Computed values

Q: What does PET-OMat-S (machine-learned potential) give for neutral Cd on the Hg site (site 4 of 6) in cadmium mercury telluride CdHg6Te7 in P1, No. 1 (28-atom cell, chemical potentials of the pure elements)?
A: The formation energy E_f is -0.6 eV.

Q: What does PET-OMAD-S (machine-learned potential) give for a neutral Sr vacancy (site 5 of 7) in ordered Ba0.0625Sr0.9375 in P4/mmm, No. 123 (Sr-rich limit, 32-atom supercell)?
A: The formation energy E_f is 0.9 eV.

Q: What does MACE-MPA-0 (machine-learned potential) give for a neutral Ta vacancy (next to 3 C and 3 N) in Ta2CN in P-3m1 (32-atom cell, from the pure elements)?
A: The formation energy E_f is 2.7 eV.

Q: What does r²SCAN give for neutral Na on the K site in KNa2PO3S in Cm, No. 8 (32-atom cell, chemical potentials of the pure elements)?
A: The formation energy E_f is 0.5 eV.

Q: What does r²SCAN give for neutral Ga on the Sn site (4-fold site) in Sr-Cu-Ga-Sn compound Sr2Cu4GaSn3 in P-4m2, No. 115 (30-atom cell, chemical potentials of the pure elements) (remark: doubtful)?
A: The formation energy E_f is 0.1 eV.

Q: What does PBEsol give for a neutral Ag vacancy in barium lanthanum silver sulfide BaLaAgS3 in C2/m, No. 12 (36-atom cell, chemical potentials of the pure elements)?
A: The formation energy E_f is 0.8 eV.

Task: estimate the rMS-RPBEl result for neutral La on the Ca site in Ca-La-Pt compound CaLa3Pt2 in Pmc21, No. 26 (24-atom cell, chemical potentials of the pure elements) (remark: doubtful: it includes the strain energy of another functional's geometry).
Answer: formation energy E_f -0.3 eV

Task: estimate the BEEF-vdW result for a neutral Ag self-interstitial in Ba-Ag compound BaAg12 in C2/m, No. 12 (Ba-rich limit, 26-atom supercell) (remark: doubtful: it includes the strain energy of another functional's geometry).
Answer: formation energy E_f 1.7 eV

Q: What does r²SCAN give for a neutral In vacancy (next to 2 N) in In4NAs3 in Amm2, No. 38 (32-atom cell, chemical potentials of the pure elements)?
A: The formation energy E_f is 2.7 eV.

Task: estimate the LDA result for a neutral O interstitial in zirconium titanium nickel silicide Zr2Ti5NiSi8 in Pm, No. 6 (32-atom cell, chemical potentials of the pure elements) (remark: doubtful: it includes the strain energy of another functional's geometry).
Answer: formation energy E_f -3.3 eV

Q: What does PBEsol+D3(BJ) give for a neutral S vacancy (site 4 of 4) in ordered Hg0.125Zn0.875S0.5Te0.5 in P3m1, No. 156 (48-atom cell, chemical potentials of the pure elements) (remark: doubtful: it includes the strain energy of another functional's geometry)?
A: The formation energy E_f is 4.0 eV.

Q: What does r²SCAN give for a neutral Zr vacancy in Sc2ZrCoCu2Al3 in Amm2, No. 38 (36-atom cell, chemical potentials of the pure elements)?
A: The formation energy E_f is 3.6 eV.

Q: What does GAM give for a neutral H interstitial in Hf-Rh-Zn compound HfRh2Zn in Fm-3m, No. 225 (32-atom cell, chemical potentials of the pure elements) (remark: doubtful: it includes the strain energy of another functional's geometry)?
A: The formation energy E_f is 1.1 eV.

Q: What does PET-OMat-S (machine-learned potential) give for a neutral Sr self-interstitial in Sr-Pt-Al compound SrPtAl6 in P4/mmm, No. 123 (32-atom cell, chemical potentials of the pure elements)?
A: The formation energy E_f is 2.2 eV.

Q: What does BEEF-vdW give for a neutral Ag vacancy (site 3 of 4) in Ag-Cu compound Ag7Cu2 in C2/m, No. 12 (Cu-rich limit, 36-atom supercell) (remark: doubtful: it includes the strain energy of another functional's geometry)?
A: The formation energy E_f is 0.6 eV.

Task: estimate the PET-OMAD-S (machine-learned potential) result for a neutral H interstitial in AgSnSb in F-43m (24-atom cell, from the pure elements).
Answer: formation energy E_f 0.7 eV

Task: estimate the r2SCAN+SOC result for a neutral Ti vacancy (11-fold site) in titanium platinum telluride Ti6PtTe2 in P-62m, No. 189 (27-atom cell, chemical potentials of the pure elements) (remark: doubtful: it includes the strain energy of another functional's geometry).
Answer: formation energy E_f 1.3 eV

Task: estimate the r2SCAN+D3(BJ) result for a neutral Ge self-interstitial in ordered Cd2Ge0.5Si0.5O4 in P2/m, No. 10 (28-atom cell, chemical potentials of the pure elements) (remark: doubtful: it includes the strain energy of another functional's geometry).
Answer: formation energy E_f 5.3 eV

Task: estimate the r2SCAN+D3(BJ) result for a neutral Te vacancy (site 2 of 2) in ordered AlTeCl0.5I0.5 in Cm, No. 8 (36-atom cell, chemical potentials of the pure elements).
Answer: formation energy E_f 2.8 eV

Q: What does HSE06 give for a neutral Sr vacancy (site 1 of 2) in strontium tantalum gallium oxide Sr3TaGa2O9 in P-3m1, No. 164 (30-atom cell, chemical potentials of the pure elements) (remark: doubtful: it includes the strain energy of another functional's geometry)?
A: The formation energy E_f is 10.7 eV.

Q: What does HSE06 give for a neutral Si-on-Ge antisite (site 5 of 7) in Ge7SiC4 in P3m1 (36-atom cell, from the pure elements) (remark: doubtful: it includes the strain energy of another functional's geometry)?
A: The formation energy E_f is -0.5 eV.

Q: What does LDA give for neutral S on the Te site in Zn3S2Te in Imm2, No. 44 (30-atom cell, chemical potentials of the pure elements) (remark: doubtful: it includes the strain energy of another functional's geometry)?
A: The formation energy E_f is -0.5 eV.

Q: What does PET-MAD-S 1.6 (machine-learned potential) give for neutral Pd on the Bi site in palladium bismuth sulfide Pd3Bi2S2 in I213, No. 199 (28-atom cell, chemical potentials of the pure elements)?
A: The formation energy E_f is 1.3 eV.

Q: What does PET-MAD-S 1.6 (machine-learned potential) give for neutral Te on the Sc site (5-fold site) in Sc8P3Te3S in R-3m, No. 166 (30-atom cell, chemical potentials of the pure elements)?
A: The formation energy E_f is -1.2 eV.

Q: What does OFR2 give for a neutral Nb vacancy in Nb-W compound Nb3W in R-3m, No. 166 (Nb-rich limit, 32-atom supercell) (remark: doubtful: it includes the strain energy of another functional's geometry)?
A: The formation energy E_f is 3.2 eV.

Task: estimate the PBEsol result for a neutral O vacancy (site 2 of 5) in gamma-lead tetragermanate (28-atom cell, chemical potentials of the pure elements).
Answer: formation energy E_f 3.6 eV

Task: estimate the LDA result for a neutral Ti vacancy (6-fold site) in Ti3GeN2 in P63/mmc, No. 194 (48-atom cell, chemical potentials of the pure elements) (remark: doubtful: it includes the strain energy of another functional's geometry).
Answer: formation energy E_f 4.4 eV

Q: What does r²SCAN give for a neutral La vacancy in lanthanum nickel phosphide La2Ni3P4 in P-4m2, No. 115 (36-atom cell, chemical potentials of the pure elements)?
A: The formation energy E_f is 5.0 eV.

Task: estimate the SOGGA result for neutral La on the Pt site in strontium lanthanum platinum phosphide SrLaPt2P2 in P63/mmc, No. 194 (48-atom cell, chemical potentials of the pure elements) (remark: doubtful: it includes the strain energy of another functional's geometry).
Answer: formation energy E_f 2.0 eV

Q: What does HSE06 give for a neutral As vacancy (site 2 of 2) in ordered Ta0.25Nb0.75As0.5P0.5 in C2, No. 5 (32-atom cell, chemical potentials of the pure elements) (remark: doubtful: it includes the strain energy of another functional's geometry)?
A: The formation energy E_f is 4.5 eV.

Q: What does N12 give for a neutral Se vacancy (site 1 of 3) in TaW3S5Se3 in P1 (24-atom cell, from the pure elements) (remark: doubtful: it includes the strain energy of another functional's geometry)?
A: The formation energy E_f is 3.3 eV.

Task: estimate the r2SCAN-L result for a neutral Sn vacancy in tungsten tin sulfide WSnS4 in P-3m1, No. 164 (48-atom cell, chemical potentials of the pure elements) (remark: doubtful: it includes the strain energy of another functional's geometry).
Answer: formation energy E_f 3.1 eV